DFT results

O-deficient, Ba-doped monoclinic Hf0.25Zr0.75O2 (P21/c), 3.12% of cation sites holding Ba and 1.56% of O sites empty for charge neutrality, σ = 0, single SQS configuration, Zr24Hf7BaO63; r2SCAN+rVV10; effective coordination number around O: 3.4; average bond distance of O to its bonded neighbors: 2.138 angstrom